| formula | functional | remark | result |
|---|---|---|---|
| F-43m BeS(110)/P63/m Si3N4(10-10) heterostructure | r²SCAN+rVV10 with HSE06 band edges | - | valence band offset ΔEv (positive if lower in Si3N4) 0.269 eV; conduction band offset ΔEc (positive if lower in Si3N4) -1.44 eV |
| P63mc AlN(10-10)/P42/nmc HfO2(001) heterostructure, lattice match 4 | r²SCAN+rVV10 with HSE06 band edges | - | valence band offset ΔEv (positive if lower in HfO2) 1.99 eV; conduction band offset ΔEc (positive if lower in HfO2) 1.33 eV |
| Pm-3m KHgF3(110)/I-42d CuInS2(110) heterostructure | r²SCAN+rVV10 with HSE06 band edges | - | valence band offset ΔEv (positive if lower in CuInS2) -1.47 eV; conduction band offset ΔEc (positive if lower in CuInS2) -0.489 eV |
| P-4m2 Si3Ge(110) [diamond structure (100)] on C2/m As2Te3(001) | r²SCAN+rVV10 with HSE06 band edges | - | valence band offset ΔEv (positive if lower in As2Te3) -0.227 eV; conduction band offset ΔEc (positive if lower in As2Te3) -0.0668 eV |
| Fm-3m ZrO2(110)/F-43m CuBr(110) heterostructure | r²SCAN+rVV10 with HSE06 band edges | - | valence band offset ΔEv (positive if lower in CuBr) -2.88 eV; conduction band offset ΔEc (positive if lower in CuBr) -0.0738 eV |
| P21/m Y2S3(10-1)/P-3m1 CaMg2Sb2(0001) heterostructure | r²SCAN+rVV10 with HSE06 band edges | - | valence band offset ΔEv (positive if lower in CaMg2Sb2) -1.49 eV; conduction band offset ΔEc (positive if lower in CaMg2Sb2) -0.327 eV |
| F-43m SiC(110)/F-43m ScPdSb(110) heterostructure | r²SCAN+rVV10 with HSE06 band edges | - | valence band offset ΔEv (positive if lower in ScPdSb) -1.83 eV; conduction band offset ΔEc (positive if lower in ScPdSb) -0.00450 eV |
| Pnma SnS(100)/R-3m Bi2Se3(0001) heterostructure | r²SCAN+rVV10 with HSE06 band edges | - | valence band offset ΔEv (positive if lower in Bi2Se3) 1.00 eV; conduction band offset ΔEc (positive if lower in Bi2Se3) 2.01 eV |
| P63/mmc InGaO3(11-20)/F-43m InP(110) heterostructure | r²SCAN+rVV10 with HSE06 band edges | - | valence band offset ΔEv (positive if lower in InP) -1.96 eV; conduction band offset ΔEc (positive if lower in InP) -0.0410 eV |
| I4/m XeIF7(110)/Cm AlGa3N4(010) [wurtzite (11-20)] heterostructure, lattice match 2 | r²SCAN+rVV10 with HSE06 band edges | - | valence band offset ΔEv (positive if lower in AlGa3N4) -2.22 eV; conduction band offset ΔEc (positive if lower in AlGa3N4) -1.26 eV |
| Cmc21 SrBi2Ta2O9(100)/Fdd2 Au2O3(010) heterostructure | r²SCAN+rVV10 with HSE06 band edges | - | valence band offset ΔEv (positive if lower in Au2O3) -0.221 eV; conduction band offset ΔEc (positive if lower in Au2O3) 1.01 eV |
| I4/mmm Sr4P2O(101)/P3221 SiO2(10-10) heterostructure, lattice match 3 | r²SCAN+rVV10 with HSE06 band edges | - | valence band offset ΔEv (positive if lower in SiO2) 5.19 eV; conduction band offset ΔEc (positive if lower in SiO2) -0.773 eV |
| P63/mmc InGaO3(0001)/I-42d SiO2(110) heterostructure | r²SCAN+rVV10 with HSE06 band edges | - | valence band offset ΔEv (positive if lower in SiO2) 0.861 eV; conduction band offset ΔEc (positive if lower in SiO2) -3.67 eV |
| C2/c LiTa3O8(010) on P63mc AlN(10-10) | r²SCAN+rVV10 with HSE06 band edges | - | valence band offset ΔEv (positive if lower in AlN) -2.26 eV; conduction band offset ΔEc (positive if lower in AlN) -3.00 eV |
| C2/c Ta2O5(100) on P63/mmc MoSe2(0001) | r²SCAN+rVV10 with HSE06 band edges | - | valence band offset ΔEv (positive if lower in MoSe2) -2.95 eV; conduction band offset ΔEc (positive if lower in MoSe2) 0.332 eV |
| Aea2 Si2CN4(100)/P63mc CdS(11-20) heterostructure | r²SCAN+rVV10 with HSE06 band edges | - | valence band offset ΔEv (positive if lower in CdS) -0.311 eV; conduction band offset ΔEc (positive if lower in CdS) 3.27 eV |
| R-3c Cr2O3(0001)/P63/mmc BN(0001) heterostructure | r²SCAN+rVV10 with HSE06 band edges | - | valence band offset ΔEv (positive if lower in BN) 0.846 eV; conduction band offset ΔEc (positive if lower in BN) -0.126 eV |
| Fdd2 Sr3As4(010)/Pnma CsPbBr3(010) heterostructure | r²SCAN+rVV10 with HSE06 band edges | - | valence band offset ΔEv (positive if lower in CsPbBr3) 0.755 eV; conduction band offset ΔEc (positive if lower in CsPbBr3) 0.219 eV |
| I-42d ZnGeAs2(110)/Fm-3m SrTe(100) heterostructure | r²SCAN+rVV10 with HSE06 band edges | - | valence band offset ΔEv (positive if lower in SrTe) 0.810 eV; conduction band offset ΔEc (positive if lower in SrTe) -0.367 eV |
| R-3m KPrS2(0001) on Pnma GeS(100) | r²SCAN+rVV10 with HSE06 band edges | 4f levels left out | valence band offset ΔEv (positive if lower in GeS) 1.08 eV; conduction band offset ΔEc (positive if lower in GeS) 2.46 eV |
| R-3m RbNdS2(10-14)/P42/mnm SnO2(101) heterostructure | r²SCAN+rVV10 with HSE06 band edges | 4f levels left out | valence band offset ΔEv (positive if lower in SnO2) 2.02 eV; conduction band offset ΔEc (positive if lower in SnO2) 2.24 eV |
| R-3 MgTiO3(0001)/P63mc CdSe(0001)B heterostructure, lattice match 2 | r²SCAN+rVV10 with HSE06 band edges | - | valence band offset ΔEv (positive if lower in CdSe) -1.22 eV; conduction band offset ΔEc (positive if lower in CdSe) 2.59 eV |
| P63/mmc BaAgP(10-12) on P21/c As2Se3(010) | r²SCAN+rVV10 with HSE06 band edges | - | valence band offset ΔEv (positive if lower in As2Se3) 0.784 eV; conduction band offset ΔEc (positive if lower in As2Se3) -0.446 eV |
| Fm-3m RbH(110)/Fd-3m MgAl2O4(100) heterostructure, lattice match 3 | r²SCAN+rVV10 with HSE06 band edges | - | valence band offset ΔEv (positive if lower in MgAl2O4) 2.56 eV; conduction band offset ΔEc (positive if lower in MgAl2O4) -0.809 eV |
| R-3m NaInSe2(01-12)/R3m InSe(0001) heterostructure | r²SCAN+rVV10 with HSE06 band edges | - | valence band offset ΔEv (positive if lower in InSe) -0.771 eV; conduction band offset ΔEc (positive if lower in InSe) -0.113 eV |
| P-4m2 InGaSb2(100) [zincblende (110)]/F-43m SiC(110) heterostructure | r²SCAN+rVV10 with HSE06 band edges | - | valence band offset ΔEv (positive if lower in SiC) 1.50 eV; conduction band offset ΔEc (positive if lower in SiC) -0.616 eV |
| Fm-3m ZrO2(110)/F-43m GaAs(110) heterostructure | r²SCAN+rVV10 with HSE06 band edges | - | valence band offset ΔEv (positive if lower in GaAs) -2.68 eV; conduction band offset ΔEc (positive if lower in GaAs) 1.01 eV |
| F-43m CdTe(100)/I4/mmm Ba2ZnN2(001) heterostructure | r²SCAN+rVV10 with HSE06 band edges | - | valence band offset ΔEv (positive if lower in Ba2ZnN2) -1.01 eV; conduction band offset ΔEc (positive if lower in Ba2ZnN2) -0.903 eV |
| Pmn21 Cu2HgSiS4(010)/P63mc ZnS(10-10) [4H polytype] heterostructure | r²SCAN+rVV10 with HSE06 band edges | - | valence band offset ΔEv (positive if lower in ZnS) 0.617 eV; conduction band offset ΔEc (positive if lower in ZnS) -1.18 eV |
| Pm-3m CsBr(110)/Fd-3m Si(111) heterostructure, lattice match 4 | r²SCAN+rVV10 with HSE06 band edges | - | valence band offset ΔEv (positive if lower in Si) -3.55 eV; conduction band offset ΔEc (positive if lower in Si) 0.896 eV |
| P213 FeSi(110)/P21/m HfS3(001) heterostructure | r²SCAN+rVV10 with HSE06 band edges | - | valence band offset ΔEv (positive if lower in HfS3) 0.982 eV; conduction band offset ΔEc (positive if lower in HfS3) 0.499 eV |
| F-43m BeSe(110)/Fd-3m Ge(100) heterostructure, lattice match 3 | r²SCAN+rVV10 with HSE06 band edges | - | valence band offset ΔEv (positive if lower in Ge) -2.03 eV; conduction band offset ΔEc (positive if lower in Ge) 0.632 eV |